calcium fluoride (CaF₂) (Pnma)
functional: DFT-r2SCAN
net magnetic moment μ: 0.0 μ_B/atom

Cd12Zn3SnSe16 (I-43m)
functional: HSEsol
calculated energy band gap: 1.1 eV

HfZr₂N (Cmc2₁), (021)-oriented surface
functional: r2SCAN+rVV10
surface energy γ: 2.4 J/m^2

Y₂FeC₄ (Ibam)
functional: DFT-r2SCAN
mean atomic volume: 13 Å3/atom

Zr₂PtSi₂ (Immm), (121)-oriented surface
functional: RPBE
remark: on (121), next to Pt and Zr
RPBE energy barrier for dissociative chemisorption of H₂(g): 0.18 eV
RPBE activation energy for H₂* dissociation: 0.36 eV
H₂ dissociation TS energy (RPBE): 0.18 eV

ordered Ba₀.₀₆₂₅Ca₀.₉₃₇₅Bi₂O₄ (C2/m), nonmagnetic calculation
functional: r2SCAN+rVV10
ΔH_f: -1.9 eV per atom

Hf₆PtAl₂ (P6̄2m), (112̄1)-oriented surface
functional: the study of adsorption in HSE06 (starting from r2SCAN's structures)
DFT-HSE06 adsorption energy of atomic oxygen: -3.57 eV

FeNi₁₂Sn₃ (P4/mmm)
functional: DFT-r2SCAN
elastic shear modulus: 91 GPa
Young's modulus of elasticity: 234 GPa